{"formula": "gaseous GaMe(SH)⁺", "case": "singlet, cation of: methyl(sulfanyl)gallium", "xc": "ωB97X-D3(BJ)", "distance between Ga and C [Å]": 1.908, "distance between Ga and S [Å]": 2.114, "angle between the Ga–C and Ga–S bonds [°]": 178}
{"formula": "transition state of the gas-phase ligand metathesis of Ga(CH3)3 with BCl3 yielding Ga(CH3)2Cl and BCl2CH3", "case": "singlet path", "xc": "ωB97X-D3(BJ)", "length of the breaking Ga–C bond [Å]": 2.04, "Mayer bond index of the breaking Ga···C bond": 0.80, "length of the breaking B–Cl bond [Å]": 1.81, "Mayer bond index of the breaking B···Cl bond": 1.08, "length of the forming Ga–Cl bond [Å]": 2.57, "Mayer's bond order for the nascent gallium-chlorine bond": 0.24}
{"formula": "gaseous GaMe3(NH3)", "case": "name: amminetrimethylgallium", "xc": "ωB97X-D3(BJ)", "center-to-ligand Ga-C separation [Å]": 1.992, "distance between Ga and N [Å]": 2.188, "θ(C–Ga–C) [°]": 118, "angle between the Ga–C and Ga–N bonds [°]": 98}
{"formula": "the gas-phase ligand exchange Ga(C2H5)3 + Al(CH3)3 → Ga(C2H5)2(CH3) + Al(C2H5)(CH3)2", "xc": "ωB97X-D3(BJ)", "R_Ga–C (reacting bond in reactant 1) [Å]": 1.98, "Mayer bond index for the Ga-C bond that reacts in the first reactant": 1.01, "q(Ga) (Hirshfeld, reactant 1) [e]": 0.50, "Al–C bond length (reacting bond, second reactant) [Å]": 1.96, "Al–C Mayer bond order in the second reactant (reacting bond)": 1.05, "Hirshfeld charge at the Al center of the second reactant [e]": 0.59}